Relaxed structures from a DFT study of an ordered monolayer of the amine C10H6F17N (R-NH2 → RNH2*, R = 1H,1H,2H,2H-perfluorodecyl) on bare MgO(100)

They can include metastable forms, forms that only their symmetry keeps from distorting, and reference structures, such as a clean host or a free molecule. Many lattices were held, and may come from another functional. Learned potentials proposed many of the starting structures, and made any amorphous part.

A slab (20 C, 34 F, 12 H, 18 Mg, 2 N and 18 O atoms), relaxed in rev-vdW-DF2 with the first 12 atoms held:
104
Lattice="5.9328 0 0 0 8.8991 0 0 0 36" pbc="T T F"
O 1.464 1.476 1
O 4.431 1.476 1
Mg 2.948 2.96 1.04
Mg 5.915 2.96 1.04
O 1.464 4.442 1
O 4.431 4.442 1
Mg 2.948 5.926 1.04
Mg 5.915 5.926 1.04
O 1.464 7.408 1
O 4.431 7.408 1
Mg 2.948 8.892 1.04
Mg 5.915 8.892 1.04
Mg 1.474 1.466 3.141
Mg 4.422 1.465 3.142
O 2.948 2.956 3.133
O 5.915 2.956 3.133
Mg 1.457 4.45 3.139
Mg 4.438 4.449 3.137
O 2.947 5.927 3.138
O 5.915 8.893 3.146
O 5.914 5.927 3.159
Mg 1.465 7.409 3.159
Mg 4.43 7.411 3.159
O 2.947 8.892 3.161
Mg 2.948 2.959 5.205
Mg 5.91 2.955 5.196
Mg 2.95 5.922 5.202
Mg 5.919 8.888 5.217
O 1.452 1.492 5.296
O 4.448 1.49 5.302
O 1.482 4.425 5.282
O 4.413 4.425 5.27
O 1.467 7.404 5.312
O 4.429 7.411 5.311
Mg 5.902 5.916 5.356
Mg 2.941 8.892 5.383
H 0.5 3.671 7.505
N 0.109 5.706 7.614
N 3.114 0.26 7.697
H 4.093 0.565 7.687
H 1.088 5.996 7.706
H 2.54 1.069 7.954
H 4.778 4.093 8.021
C 5.842 4.352 8.14
H 5.471 6.388 8.125
H 3.295 7.126 8.094
H 1.778 7.877 8.629
C 2.869 8.023 8.58
F 0.461 1.808 9.504
C 0.363 4.208 9.594
H 1.458 4.313 9.669
C 3.427 8.155 10.013
H 4.529 8.23 10.002
C 5.91 2.896 10.231
H 5.85 5.005 10.209
F 3.426 5.779 10.239
F 4.536 2.745 10.267
H 3.039 0.167 10.498
C 3.029 6.963 10.861
F 1.652 6.901 10.969
F 1.911 2.606 11.538
C 0.559 2.799 11.679
F 0.196 0.483 12.021
F 4.998 6.784 12.148
F 0.347 4.01 12.282
C 3.646 6.959 12.299
C 5.928 1.697 12.627
F 3.266 4.65 12.725
F 4.591 1.905 12.782
F 3.419 8.195 12.841
C 3.103 5.88 13.301
F 1.775 6.117 13.492
F 1.999 1.422 13.885
C 0.671 1.682 14.049
F 5.132 5.615 14.536
F 0.243 8.29 14.506
F 0.521 2.921 14.604
C 3.803 5.865 14.711
C 0.083 0.633 15.053
F 4.688 0.888 15.219
F 3.421 3.557 15.183
F 3.643 7.102 15.268
C 3.233 4.799 15.72
F 1.899 5.022 15.88
F 2.102 0.402 16.31
C 0.769 0.646 16.469
F 0.602 1.884 17.021
F 5.243 4.592 16.998
F 0.425 7.241 16.971
C 3.907 4.827 17.142
C 0.205 8.491 17.476
F 4.798 8.687 17.633
F 3.523 2.523 17.666
F 3.721 6.065 17.687
C 3.341 3.782 18.16
F 2.007 4.006 18.341
F 2.18 8.348 18.85
C 0.843 8.527 18.905
F 0.58 0.797 19.526
F 5.331 3.585 19.508
C 4.004 3.819 19.579
F 0.3 7.519 19.627
F 3.798 5.009 20.182
F 3.434 2.848 20.33

A slab (20 C, 34 F, 12 H, 18 Mg, 2 N and 18 O atoms), relaxed in rev-vdW-DF2 with the first 12 atoms held:
104
Lattice="2.9664 8.8991 0 -5.9328 0 0 0 0 36" pbc="T T F"
O -4.468 1.476 1
O -1.502 1.476 1
Mg -2.985 2.96 1.04
Mg -0.018 2.96 1.04
O -1.502 4.442 1
O 1.464 4.442 1
Mg -2.985 5.926 1.04
Mg -0.018 5.926 1.04
O -1.502 7.408 1
O 1.465 7.408 1
Mg -0.018 8.892 1.04
Mg 2.948 8.892 1.04
Mg -4.473 1.484 3.139
Mg -1.496 1.485 3.139
O -2.984 2.961 3.138
O -2.986 5.927 3.142
Mg -1.495 7.4 3.142
Mg 1.457 7.401 3.141
O -0.017 8.89 3.132
O 2.947 8.891 3.132
O -0.017 2.958 3.162
Mg -1.487 4.442 3.162
Mg 1.451 4.442 3.161
O -0.018 5.927 3.166
Mg -2.983 2.956 5.21
Mg -2.989 5.927 5.212
Mg -0.019 8.892 5.201
Mg 2.949 8.892 5.198
O -4.449 1.459 5.277
O -1.514 1.46 5.284
O -4.445 4.444 5.312
O -1.523 4.441 5.305
O -1.516 7.429 5.289
O 1.478 7.429 5.306
Mg -0.016 2.954 5.362
Mg -0.021 5.927 5.375
N 0.041 2.798 7.643
H -0.743 0.872 7.687
N -0.084 6.128 7.667
H -4.907 0.981 7.761
H -1.914 5.133 7.803
H 0.323 7.056 7.824
H 0.875 3.324 7.924
H -2.002 6.897 7.894
H -0.787 3.292 7.987
H 0.564 5.457 8.091
C 0.094 1.424 8.15
C -1.429 6.023 8.245
F -2.149 0.349 9.733
C 0.064 1.256 9.677
F -3.528 4.751 9.813
C -1.438 5.933 9.778
F -1.945 2.543 9.918
H -5.468 0.269 9.954
F -3.58 6.953 10.01
H -0.872 5.048 10.115
H -5.238 2.015 10.17
H -0.955 6.819 10.224
C -1.332 1.341 10.256
C -2.837 5.832 10.348
C -1.329 1.23 11.814
C -2.83 5.695 11.904
F -0.587 0.129 12.145
F -0.385 8.891 12.093
F -3.475 2.196 12.182
F 1.086 4.45 12.169
F -2.082 4.59 12.207
F -0.674 2.335 12.283
F 0.956 6.652 12.298
F -2.176 6.793 12.392
C -2.716 1.117 12.535
C 1.719 5.571 12.629
C -2.615 1.051 14.106
C 1.825 5.491 14.2
F -1.643 8.68 14.432
F 1.119 8.871 14.435
F -4.773 1.984 14.522
F -1.989 2.177 14.545
F -0.176 4.234 14.518
F -3.345 4.407 14.518
F -0.326 6.437 14.626
F -3.475 6.612 14.646
C -3.991 0.917 14.855
C 0.45 5.363 14.95
C -3.867 0.868 16.423
C 0.569 5.307 16.519
F -2.945 8.546 16.737
F -3.246 2.002 16.85
F -1.49 4.102 16.8
F -0.13 8.698 16.775
F -0.059 1.847 16.913
F 1.338 4.237 16.867
F -1.547 6.3 17.012
F 1.19 6.439 16.956
C -5.237 0.744 17.178
C -0.805 5.185 17.263
C -5.119 0.618 18.736
C -0.7 5.03 18.819
F -0.154 3.841 19.148
F -1.593 8.339 19.086
F -0.434 0.673 19.256
F -4.382 1.621 19.258
F -1.95 5.087 19.332
F 0.042 6.017 19.364

A slab (20 C, 34 F, 12 H, 18 Mg, 2 N and 18 O atoms), relaxed in rev-vdW-DF2 with the first 12 atoms held:
104
Lattice="5.9328 0 0 0 8.8991 0 0 0 36" pbc="T T F"
O 1.464 1.476 1
O 4.431 1.476 1
Mg 2.948 2.96 1.04
Mg 5.915 2.96 1.04
O 1.464 4.442 1
O 4.431 4.442 1
Mg 2.948 5.926 1.04
Mg 5.915 5.926 1.04
O 1.464 7.408 1
O 4.431 7.408 1
Mg 2.948 8.892 1.04
Mg 5.915 8.892 1.04
Mg 1.473 1.467 3.142
Mg 4.422 1.467 3.14
O 2.947 2.957 3.132
O 5.915 2.957 3.132
Mg 1.456 4.451 3.14
Mg 4.439 4.45 3.138
O 2.947 5.927 3.14
O 5.915 8.892 3.145
O 5.915 5.926 3.158
Mg 1.463 7.407 3.161
Mg 4.432 7.408 3.159
O 2.947 8.891 3.162
Mg 2.947 2.959 5.202
Mg 5.909 2.957 5.197
Mg 2.952 5.922 5.202
Mg 5.91 8.889 5.214
O 1.446 1.492 5.299
O 4.444 1.494 5.289
O 1.482 4.426 5.285
O 4.415 4.426 5.277
O 1.465 7.404 5.324
O 4.432 7.407 5.303
Mg 5.903 5.914 5.376
Mg 2.955 8.892 5.368
N 2.842 0.261 7.639
H 0.401 3.595 7.594
H 1.829 0.374 7.743
N 0.167 5.663 7.672
H 1.172 5.862 7.71
H 3.271 1.173 7.821
H 4.728 4.155 8.127
H 3.163 7.144 8.063
C 5.81 4.334 8.224
H 5.623 6.39 8.214
C 3.387 8.127 8.514
H 4.484 8.236 8.509
F 0.266 1.774 9.643
C 0.339 4.176 9.679
H 1.44 4.194 9.739
H 1.756 8.089 9.962
C 2.857 8.177 9.957
F 3.155 5.823 10.215
C 5.795 2.906 10.346
H 5.9 5.016 10.285
H 3.114 0.238 10.435
F 4.413 2.853 10.38
C 3.42 7.056 10.802
F 4.801 7.152 10.871
F 1.771 2.514 11.673
C 0.435 2.793 11.803
F 1.486 6.841 12.135
F 5.88 0.505 12.2
C 2.839 7.037 12.252
F 0.304 4.025 12.389
F 3.217 4.731 12.696
C 5.727 1.743 12.767
F 3.054 8.281 12.783
F 4.397 2.016 12.884
C 3.418 5.968 13.24
F 4.759 6.186 13.359
F 1.755 1.463 14.095
C 0.424 1.729 14.211
F 1.442 5.762 14.568
C 2.781 5.997 14.68
F 5.914 8.334 14.691
F 0.264 2.971 14.758
C 5.724 0.688 15.201
F 3.204 3.7 15.165
F 2.974 7.246 15.199
F 4.386 0.934 15.29
C 3.384 4.949 15.687
F 4.72 5.188 15.816
F 1.747 0.514 16.558
C 0.402 0.723 16.65
F 1.412 4.673 17.007
C 2.736 4.983 17.12
F 0.183 1.955 17.198
F 0.14 7.308 17.173
F 2.857 6.245 17.628
C 5.744 8.552 17.628
F 3.316 2.724 17.661
F 4.385 8.663 17.669
C 3.378 3.996 18.153
F 4.684 4.338 18.352
C 0.326 8.665 19.104
F 1.676 8.714 19.152
F 1.41 3.56 19.476
C 2.69 3.979 19.56
F 5.758 0.867 19.704
F 5.841 7.573 19.784
F 2.716 5.205 20.128
F 3.374 3.12 20.349

A slab (20 C, 34 F, 12 H, 21 Mg, 2 N and 21 O atoms), relaxed in rev-vdW-DF2 with the first 14 atoms held:
110
Lattice="-8.8991 2.9664 0 -2.9664 -5.9328 0 0 0 36" pbc="T T F"
O -4.468 -4.457 1
Mg -8.917 -2.973 1.04
Mg -5.951 -2.973 1.04
Mg -2.985 -2.973 1.04
O -10.401 -1.491 1
O -7.435 -1.491 1
O -4.468 -1.491 1
O -1.502 -1.491 1
Mg -8.917 -0.007 1.04
Mg -5.951 -0.007 1.04
Mg -2.985 -0.007 1.04
Mg -0.018 -0.007 1.04
O -7.435 1.476 1
O -4.468 1.476 1
O -8.92 -2.976 3.142
O -2.983 -2.973 3.142
Mg -10.411 -1.498 3.144
Mg -7.426 -1.497 3.144
Mg -4.475 -1.499 3.145
Mg -1.494 -1.482 3.145
O -8.917 -0.007 3.134
O -5.952 -0.002 3.14
O -2.986 -0.007 3.138
Mg -7.443 1.482 3.145
Mg -4.46 1.484 3.144
Mg -4.468 -4.455 3.161
O -5.952 -2.972 3.157
O -0.015 -0.009 3.16
Mg -8.915 -2.974 5.213
Mg -2.988 -2.976 5.227
Mg -8.921 -0.016 5.202
Mg -5.947 -0.011 5.222
Mg -2.987 -0.002 5.206
O -4.471 -4.458 5.292
O -10.384 -1.484 5.291
O -7.448 -1.476 5.277
O -4.45 -1.472 5.292
O -1.509 -1.505 5.287
O -7.425 1.458 5.321
O -4.484 1.466 5.296
Mg -2.989 -5.916 5.379
Mg -5.95 -2.961 5.368
H -8.194 1.834 7.44
H -1.758 -1.165 7.504
N -5.975 -3.056 7.622
H -6.263 -4.032 7.729
N -8.787 2.638 7.694
H -5.008 -2.976 7.948
H -7.874 -2.239 7.917
H -6.538 -1.122 8.164
H -11.202 -2.659 8.272
C -1.155 -0.715 8.311
C -6.866 -2.158 8.356
F -2.663 -3.15 8.454
H -1.668 0.197 8.653
H -9.179 0.492 9.272
C -1.06 -1.722 9.483
C -2.365 -2.468 9.638
F -8.777 -3.884 9.744
F -3.424 -1.606 9.847
C -6.935 -2.343 9.881
F -3.764 1.208 9.938
C -7.534 -3.662 10.32
H -5.93 -2.269 10.327
H -7.547 -1.536 10.319
F -10.426 -1.583 10.38
H -0.801 -1.231 10.437
F -3.699 -4.153 10.64
C -2.447 -3.588 10.72
F -4.989 -0.199 11.824
C -7.707 -3.74 11.865
C -2.199 -3.176 12.21
F -6.787 1.02 12.248
F -8.431 -2.647 12.261
F -6.453 -3.651 12.41
F -9.753 -0.032 12.392
F -2.825 -1.989 12.457
C -5.438 0.921 12.46
F -11.323 -2.524 12.747
C -2.733 -4.249 13.229
F -4.089 -4.128 13.304
F -6.295 -1.329 14.011
C -5.163 0.763 14.002
F -3.9 0.266 14.168
F -8.203 -3.937 14.579
C -2.163 -4.122 14.68
F -9.762 -1.563 14.676
C -6.159 -0.186 14.745
F -7.374 0.432 14.831
F -2.215 -2.81 15.055
F -0.318 -0.254 15.162
C -2.967 -4.984 15.728
F -4.122 -4.331 16.042
F -4.717 -1.532 16.093
C -5.683 -0.573 16.195
F -7.587 -1.996 16.357
F -10.102 -3.214 16.79
F -5.146 0.523 16.806
C -11.072 -2.293 17.047
C -6.841 -1.122 17.093
F -10.486 -1.131 17.465
F -7.629 -0.082 17.485
F -0.847 -0.906 17.81
F -5.84 -3.074 18.063
C -3.039 -5.811 18.228
C -6.377 -1.879 18.379
F -3.828 -4.847 18.742
F -5.466 -1.148 19.06
F -7.452 -2.088 19.172
F -8.144 2.645 19.2

A slab (20 C, 34 F, 12 H, 21 Mg, 2 N and 21 O atoms), relaxed in rev-vdW-DF2 with the first 14 atoms held:
110
Lattice="-8.8991 2.9664 0 -2.9664 -5.9328 0 0 0 36" pbc="T T F"
O -4.468 -4.457 1
Mg -8.917 -2.973 1.04
Mg -5.951 -2.973 1.04
Mg -2.985 -2.973 1.04
O -10.401 -1.491 1
O -7.435 -1.491 1
O -4.468 -1.491 1
O -1.502 -1.491 1
Mg -8.917 -0.007 1.04
Mg -5.951 -0.007 1.04
Mg -2.985 -0.007 1.04
Mg -0.018 -0.007 1.04
O -7.435 1.476 1
O -4.468 1.476 1
Mg -4.46 -4.447 3.144
O -8.917 -2.97 3.136
O -5.95 -2.973 3.142
Mg -10.41 -1.483 3.143
Mg -7.423 -1.481 3.144
Mg -1.51 -1.497 3.145
O -8.918 -0.009 3.14
O -2.983 -0.007 3.139
O -0.019 -0.006 3.138
Mg -7.427 1.47 3.145
Mg -4.475 1.467 3.144
O -2.985 -2.974 3.161
Mg -4.468 -1.488 3.161
O -5.952 -0.006 3.158
Mg -8.913 -2.967 5.204
Mg -5.949 -2.968 5.218
Mg -8.918 -0.006 5.212
Mg -2.985 -0.004 5.211
Mg -0.02 -0.006 5.216
O -4.48 -4.472 5.3
O -7.418 -4.441 5.279
O -10.386 -1.505 5.303
O -7.448 -1.497 5.299
O -4.469 -1.486 5.307
O -1.487 -1.481 5.29
O -7.45 1.491 5.287
Mg -2.987 -2.974 5.376
Mg -5.954 -0.005 5.382
H -9.444 -3.711 7.594
H -7.716 -4.118 7.656
N -2.938 -3.054 7.674
N -6.053 0.197 7.698
H -2.253 -3.793 7.865
H -1.571 -1.505 7.879
H -3.262 -1.018 7.923
H -3.855 -3.386 7.988
H -7.009 -0.063 7.962
H -5.426 -0.476 8.15
C -5.733 1.575 8.089
C -2.556 -1.783 8.287
F -8.791 -1.721 9.218
F -6.803 -2.642 9.568
C -5.746 1.846 9.598
F -2.629 0.611 9.745
C -2.533 -1.774 9.827
C -8.139 -2.725 9.927
F -0.641 -0.337 10.033
H -6.771 1.798 10.002
H -5.14 1.097 10.133
H -1.894 -2.584 10.215
H -3.548 -1.924 10.236
C -1.986 -0.461 10.35
F -8.061 -0.032 11.288
C -8.275 -2.395 11.446
F -9.617 -2.276 11.693
F -6.225 -1.193 11.76
F -5.054 -3.844 11.922
C -2.146 -0.294 11.895
C -7.57 -1.105 11.988
F -7.801 -3.475 12.144
F -3.493 -0.309 12.161
F -3.158 -4.921 12.311
C -4.504 -4.932 12.54
F -1.577 -1.394 12.481
F -7.518 1.499 13.417
C -7.799 -0.866 13.527
F -9.14 -0.75 13.744
F -5.755 0.273 13.99
C -4.718 -4.809 14.092
F -4.363 -2.438 14.065
C -7.106 0.407 14.127
F -7.327 -1.96 14.192
F -6.055 -4.742 14.362
F -2.675 -3.737 14.687
F -1.231 0.002 14.668
C -4.026 -3.567 14.757
F -9.751 -2.979 15.537
C -7.435 0.652 15.649
F -8.766 0.927 15.769
C -4.421 -3.355 16.268
F -5.653 -2.773 16.32
F -3.077 -1.375 16.251
F -5.304 1.498 16.328
C -6.627 1.828 16.295
F -7.158 -0.481 16.355
F -4.486 -4.56 16.902
C -3.4 -2.447 17.036
F -2.271 -3.168 17.292
C -7.05 2.195 17.757
F -8.327 2.632 17.803
F -9.205 -2.745 18.191
F -4.888 -0.968 18.211
C -3.917 -1.885 18.4
F -6.918 1.133 18.58
F -2.885 -1.294 19.041
F -4.398 -2.886 19.172

A slab (20 C, 34 F, 12 H, 21 Mg, 2 N and 21 O atoms), relaxed in rev-vdW-DF2 with the first 14 atoms held:
110
Lattice="-8.8991 2.9664 0 -2.9664 -5.9328 0 0 0 36" pbc="T T F"
O -4.468 -4.457 1
Mg -8.917 -2.973 1.04
Mg -5.951 -2.973 1.04
Mg -2.985 -2.973 1.04
O -10.401 -1.491 1
O -7.435 -1.491 1
O -4.468 -1.491 1
O -1.502 -1.491 1
Mg -8.917 -0.007 1.04
Mg -5.951 -0.007 1.04
Mg -2.985 -0.007 1.04
Mg -0.018 -0.007 1.04
O -7.435 1.476 1
O -4.468 1.476 1
Mg -4.459 -4.463 3.144
O -8.916 -2.974 3.142
O -5.952 -2.973 3.136
O -2.983 -2.972 3.135
Mg -10.408 -1.5 3.146
Mg -7.429 -1.482 3.144
Mg -4.475 -1.485 3.142
Mg -1.489 -1.483 3.144
O -8.918 -0.007 3.143
O -2.986 -0.007 3.139
Mg -4.477 1.472 3.144
O -5.951 -0.007 3.163
O -0.019 -0.007 3.157
Mg -7.437 1.479 3.162
Mg -8.921 -2.971 5.22
Mg -5.952 -2.971 5.216
Mg -2.98 -2.971 5.205
Mg -8.917 -0.004 5.224
Mg -2.98 -0.006 5.203
O -7.415 -4.443 5.298
O -4.484 -4.442 5.284
O -10.388 -1.476 5.287
O -7.447 -1.505 5.294
O -4.448 -1.507 5.291
O -1.516 -1.498 5.298
O -7.436 1.479 5.304
Mg -5.966 -0.013 5.358
Mg -0.021 -0.006 5.386
H -4.91 -0.774 7.627
N -5.586 -0.004 7.577
H -5.06 0.876 7.586
N -3.122 -5.803 7.69
H -3.662 -3.801 7.654
H -10.817 -1.153 7.783
H -1.092 -0.217 7.923
H -8.378 2.456 8.117
C -2.907 -4.431 8.156
H -7.395 0.655 8.368
H -7.105 -1.073 8.518
C -6.616 -0.087 8.603
F -2.923 -1.851 9.399
C -2.997 -4.233 9.68
F -9.326 -3.475 9.831
F -9.915 0.045 9.789
F -7.276 -4.32 9.873
H -4.044 -4.254 10.028
C -2.369 -2.921 10.096
C -6.158 0.079 10.061
H -11.352 -2.067 10.206
H -5.394 -0.671 10.322
C -5.587 1.446 10.388
H -7.023 -0.084 10.725
C -2.534 -2.625 11.618
F -2.387 -0.254 11.609
F -8.352 -1.876 11.811
F -9.394 1.585 11.841
F -3.878 -2.485 11.857
C -5.526 1.683 11.93
F -6.469 -3 12.156
C -1.817 -1.352 12.189
F -2.087 -3.727 12.298
F -6.819 1.7 12.382
C -7.799 -2.95 12.456
F -4.884 0.6 12.472
F -4.748 -4.771 13.752
C -1.886 -1.235 13.757
F -7.257 -0.478 13.885
C -7.97 -2.746 14.009
F -11.78 -2.942 14.128
F -3.191 -1.296 14.156
F -9.278 -2.456 14.252
F -1.201 -2.298 14.269
C -1.256 0.063 14.366
F -7.644 -3.915 14.632
F -5.79 -1.994 14.587
C -7.096 -1.607 14.637
F -3.245 -3.658 15.818
C -1.492 0.216 15.92
C -7.464 -1.269 16.131
F -2.744 0.72 16.118
F -6.78 1.006 16.092
F -8.754 -0.83 16.19
F -1.416 -1.003 16.529
C -3.418 -4.765 16.602
F -11.13 -2.458 16.716
F -5.258 -0.502 16.695
C -6.575 -0.156 16.779
F -7.35 -2.413 16.868
C -3.814 -4.267 18.029
F -4.86 -3.416 17.977
C -6.875 0.144 18.286
F -8.158 0.529 18.463
F -2.756 -3.615 18.563
F -6.064 1.154 18.678
F -4.132 -5.313 18.825
F -6.628 -0.936 19.055

A slab (20 C, 34 F, 12 H, 21 Mg, 2 N and 21 O atoms), relaxed in rev-vdW-DF2 with the first 14 atoms held:
110
Lattice="-8.8991 2.9664 0 -2.9664 -5.9328 0 0 0 36" pbc="T T F"
O -4.468 -4.457 1
Mg -8.917 -2.973 1.04
Mg -5.951 -2.973 1.04
Mg -2.985 -2.973 1.04
O -10.401 -1.491 1
O -7.435 -1.491 1
O -4.468 -1.491 1
O -1.502 -1.491 1
Mg -8.917 -0.007 1.04
Mg -5.951 -0.007 1.04
Mg -2.985 -0.007 1.04
Mg -0.018 -0.007 1.04
O -7.435 1.476 1
O -4.468 1.476 1
Mg -4.467 -4.457 3.132
O -5.953 -2.974 3.139
O -2.984 -2.974 3.145
Mg -4.466 -1.493 3.129
Mg -1.496 -1.498 3.145
O -5.952 -0.009 3.135
O -2.986 -0.006 3.131
O -0.017 -0.007 3.14
Mg -4.474 1.484 3.141
O -8.916 -2.975 3.162
Mg -10.387 -1.489 3.163
Mg -7.451 -1.491 3.157
O -8.917 -0.005 3.165
Mg -7.433 1.477 3.154
Mg -5.944 -2.978 5.224
Mg -2.993 -2.966 5.247
Mg -5.941 -0.027 5.196
Mg -2.987 -0.006 5.213
Mg -0.026 0.002 5.212
O -4.478 -4.457 5.278
Mg -8.907 -2.969 5.348
O -10.424 -1.495 5.3
O -7.409 -1.498 5.313
O -4.469 -1.489 5.268
O -1.515 -1.462 5.289
O -7.429 1.467 5.293
O -4.458 1.455 5.293
Mg -8.918 0.027 5.353
H -6.6 1.652 7.279
H -9.817 -0.999 7.359
F -3.039 -3.109 7.58
N -9.051 -0.365 7.628
N -9.117 -3.44 7.676
H -8.207 -0.948 7.655
H -7.201 -4.209 7.841
H -1.503 -1.059 7.992
H -9.84 -2.959 8.217
C -7.945 -3.735 8.503
F -3.913 -1.36 8.638
C -2.955 -2.348 8.749
H -7.505 -2.784 8.854
C -1.587 -1.718 8.878
C -9.281 0.301 8.913
H -8.406 0.93 9.128
H -5.73 0.351 9.373
F -4.758 -3.693 9.498
F -2.709 -4.496 9.732
C -5.201 1.26 9.703
C -3.466 -3.359 9.827
H -1.594 -1.088 9.784
H -9.373 -0.404 9.763
H -4.229 0.938 10.111
F -7.211 2.355 10.431
C -5.972 1.879 10.848
C -3.444 -2.872 11.314
F -8.272 -2.96 11.36
F -3.874 -1.575 11.352
F -6.697 -0.301 11.471
F -2.154 -2.912 11.767
F -4.101 -5.054 11.997
F -5.654 -3.46 11.961
C -6.234 0.874 12.016
C -4.351 -3.734 12.26
F -8.513 1.321 12.497
F -5.031 0.624 12.614
C -7.281 1.327 13.092
F -9.954 -3.333 13.495
C -4.143 -3.478 13.795
F -4.085 -2.131 14.007
F -7.664 -0.858 13.956
F -2.959 -4.037 14.175
F -2.597 0.585 14.233
C -7.344 0.407 14.363
F -6.421 -3.312 14.499
C -5.305 -4.078 14.672
F -9.578 1.147 14.863
F -6.112 0.389 14.951
C -8.38 0.866 15.454
F -9.374 -1.227 16.028
F -7.898 2 16.039
C -4.991 -4.144 16.201
F -4.016 -5.07 16.413
F -4.544 -2.92 16.615
C -8.629 -0.217 16.567
F -3.753 0.203 16.712
F -7.427 -0.722 16.971
C -6.206 -4.542 17.105
F -7.179 -3.608 17.07
F -1.582 -1.938 17.433
C -9.376 0.33 17.83
F -10.821 -1.541 18.293
F -5.765 -4.658 18.378
F -8.543 1.165 18.512
C -9.854 -0.771 18.835
F -8.821 -1.561 19.207
F -10.354 -0.16 19.932

A slab (10 C, 17 F, 6 H, 12 Mg, 1 N and 12 O atoms), relaxed in rev-vdW-DF2 with the first 8 atoms held:
58
Lattice="2.9664 5.9328 0 -5.9328 0 0 0 0 36" pbc="T T F"
O -4.468 1.476 1
O -1.502 1.476 1
Mg -2.985 2.96 1.04
Mg -0.018 2.96 1.04
O -1.502 4.442 1
O 1.464 4.442 1
Mg -0.018 5.926 1.04
Mg 2.948 5.926 1.04
Mg -4.46 1.479 3.146
Mg -1.509 1.48 3.145
O -0.019 2.959 3.137
Mg -1.51 4.439 3.146
Mg 1.474 4.438 3.147
O -0.019 5.925 3.138
O 2.947 5.926 3.143
O -2.984 2.96 3.161
Mg -2.981 0 5.219
Mg -0.015 2.952 5.198
Mg 2.946 5.925 5.241
O -4.484 1.461 5.291
O -1.491 1.47 5.296
O -1.483 4.452 5.299
O 1.446 4.455 5.292
Mg -2.979 2.962 5.377
H -0.977 4.071 7.463
H -3.951 2.139 7.62
N -3.307 2.937 7.621
H -3.86 3.784 7.788
F -2.679 5.776 8.267
H -1.708 1.826 8.353
C -1.222 3.887 8.53
C -2.24 2.754 8.615
F -3.54 0.17 8.908
C -1.654 5.236 9.038
H -0.307 3.621 9.082
H -2.614 2.632 9.648
F 0.602 1.74 10.269
C -2.134 5.313 10.528
F -3.454 4.941 10.584
C -4.941 0.793 11.183
F -1.405 4.424 11.271
F -3.62 0.975 11.468
F -1.131 1.285 12.123
C 0.155 1.033 12.492
F 1.056 3.248 12.491
C 0.725 2.229 13.345
F -2.79 5.841 13.264
F -1.438 3.132 13.9
F -4.08 1.783 13.968
F 0.187 5.153 14.223
C -0.229 2.816 14.442
C 0.337 4.124 15.107
F -0.416 1.855 15.397
F 1.664 3.976 15.386
F -1.707 4.606 16.276
C -0.367 4.544 16.438
F 0.085 5.768 16.793
F -0.082 3.674 17.429

A slab (10 C, 17 F, 6 H, 12 Mg, 1 N and 12 O atoms), relaxed in rev-vdW-DF2 with the first 8 atoms held:
58
Lattice="5.9328 0 0 0 5.9328 0 0 0 36" pbc="T T F"
O 1.464 1.476 1
O 4.431 1.476 1
Mg 2.948 2.96 1.04
Mg 5.915 2.96 1.04
O 1.464 4.442 1
O 4.431 4.442 1
Mg 2.948 5.926 1.04
Mg 5.915 5.926 1.04
Mg 1.461 1.482 3.147
Mg 4.439 1.482 3.142
O 2.951 2.96 3.143
Mg 1.459 4.438 3.149
Mg 4.439 4.438 3.148
O 2.951 5.925 3.137
O 5.914 5.927 3.141
O 5.914 2.96 3.16
Mg 2.951 0 5.229
Mg 5.917 0.001 5.214
Mg 2.954 2.953 5.216
O 1.479 1.468 5.289
O 4.425 1.464 5.29
O 1.475 4.459 5.28
O 4.42 4.456 5.316
Mg 5.92 2.939 5.38
H 1.718 4.193 7.456
H 5.204 3.998 7.559
N 5.851 3.205 7.67
H 5.376 2.5 8.242
C 1.203 3.619 8.245
H 1.795 2.712 8.449
F 2.839 0.026 8.81
H 0.362 5.289 9.364
C 1.096 4.479 9.515
C 2.427 5.126 9.842
F 3.416 4.166 9.986
H 0.766 3.889 10.385
F 4.272 1.429 10.658
F 1.503 1.084 10.922
C 2.385 0.051 11.145
C 3.741 0.653 11.653
F 4.6 5.555 11.909
F 1.879 5.192 12.138
F 5.544 2.873 12.546
F 2.795 2.586 12.683
C 3.613 1.529 12.957
C 4.976 2.086 13.51
F 5.803 1.032 13.764
F 3.043 0.766 13.936
F 0.767 4.387 14.427
F 3.997 3.98 14.596
C 4.845 2.935 14.828
C 0.269 3.521 15.353
F 1.164 2.506 15.54
F 4.319 2.145 15.81
F 5.209 5.31 16.624
C 0.173 4.302 16.706
F 1.391 4.828 16.972
F 5.758 3.481 17.719

A slab (10 C, 17 F, 6 H, 12 Mg, 1 N and 12 O atoms), relaxed in rev-vdW-DF2 with the first 8 atoms held:
58
Lattice="5.9328 0 0 0 5.9328 0 0 0 36" pbc="T T F"
O 1.464 1.476 1
O 4.431 1.476 1
Mg 2.948 2.96 1.04
Mg 5.915 2.96 1.04
O 1.464 4.442 1
O 4.431 4.442 1
Mg 2.948 5.926 1.04
Mg 5.915 5.926 1.04
Mg 1.469 1.483 3.149
Mg 4.425 1.482 3.146
O 5.915 2.958 3.144
Mg 1.471 4.434 3.145
Mg 4.425 4.436 3.148
O 2.948 5.927 3.14
O 5.915 5.926 3.141
O 2.949 2.957 3.16
Mg 5.918 2.965 5.219
Mg 2.938 5.918 5.205
Mg 5.922 5.915 5.237
O 1.454 1.464 5.303
O 4.443 1.464 5.303
O 1.456 4.452 5.292
O 4.441 4.455 5.288
Mg 2.953 2.964 5.396
H 4.224 1.115 7.303
N 2.757 3.1 7.686
H 1.872 2.603 7.825
H 2.541 4.095 7.805
F 5.774 5.51 8.225
C 4.073 1.192 8.405
H 4.654 3.267 8.544
H 3.238 0.53 8.696
C 3.748 2.66 8.687
C 5.348 0.651 9.001
F 0.437 1.594 8.952
H 3.404 2.806 9.726
F 1.227 4.644 10.19
C 5.274 0.157 10.48
F 4.315 5.112 10.536
C 0.683 5.53 11.082
F 1.544 0.648 11.234
F 4.86 1.207 11.255
F 2.488 3.445 12.125
F 5.653 3.712 12.29
C 0.542 4.788 12.463
C 1.909 4.269 13.05
F 2.722 5.344 13.262
F 5.908 5.648 13.358
F 3.683 2.042 14.012
F 0.962 2.396 14.201
C 1.793 3.462 14.394
C 3.163 2.911 14.926
F 4.034 3.949 15.1
F 1.256 4.278 15.348
F 2.242 1.092 16.21
C 3.086 2.144 16.288
F 4.325 1.685 16.581
F 2.682 2.96 17.285
